Simulation summary

short-circuited TaC(110)/Hf0.5Zr0.5O2(001)/TaC(110) capacitor with a ferroelectric Pca2_1 film, 8 cation planes thick, ordered alloy, rock-salt TaC strained to fit the film, abrupt single-domain model, polarization counted from cubic fluorite
functional: r²SCAN+rVV10
remark: not checked against measurements
out-of-plane polarisation at the film centre normalised to the bulk value: 77 %

a shorted capacitor of polar (Pca21) Hf0.5Zr0.5O2 (111) between Ru(0001) electrodes, 6 cation planes thick, ordered alloy, hcp Ru strained to fit the film, abrupt single-domain model, polarization counted from cubic fluorite, with Ta in place of the metal of the electrode's first plane at its top interface, polarized away from the top interface
functional: r²SCAN+rVV10
remark: not checked against measurements; an electrode reconstructed
out-of-plane polarisation at the film centre normalised to the bulk value: 127 %

ferroelectric orthorhombic (Pca2_1) Hf0.5Zr0.5O2(111) sandwiched between short-circuited Rh(111) electrodes, 6 cation planes thick, ordered alloy, fcc Rh strained to fit the film, abrupt single-domain model, polarization counted from cubic fluorite, with 1/2 O removed and 1/2 N added for each outermost cation at its top interface, polarized away from the top interface
functional: r²SCAN+rVV10
remark: not checked against measurements
out-of-plane polarisation at the film centre normalised to the bulk value: 108 %

ferroelectric o-phase (Pca21) ZrO2 (001) layer between two grounded W (110) contacts, 8 cation planes thick, bcc W strained to fit the film, abrupt single-domain model, polarization counted from cubic fluorite, with 1/2 O added and 1/2 H added for each outermost cation at its top interface, polarized away from the top interface
functional: r²SCAN+rVV10
remark: not checked against measurements
out-of-plane polarisation at the film centre normalised to the bulk value: 109 %

NiAl/Ga0.67Sc0.33N/NiAl stack in short circuit ((0001)-oriented wurtzite film, Al-terminated (001) electrodes), 8 cation planes thick, ordered alloy with zigzag chains of the rarer cation, CsCl-type NiAl strained to fit the film, abrupt single-domain model
functional: r²SCAN+rVV10
remark: not checked against measurements
out-of-plane polarisation at the film centre normalised to the bulk value: 104 %

shorted MIM capacitor with a wurtzite Al0.67Sc0.33N(0001) dielectric and Pt(111) electrodes, 8 cation planes thick, ordered alloy with zigzag chains of the rarer cation, fcc Pt strained to fit the film, abrupt single-domain model, with Ta in place of the metal of the electrode's first plane at its top interface, polarized away from the top interface
functional: r²SCAN+rVV10
remark: not checked against measurements; an electrode reconstructed
out-of-plane polarisation at the film centre normalised to the bulk value: 107 %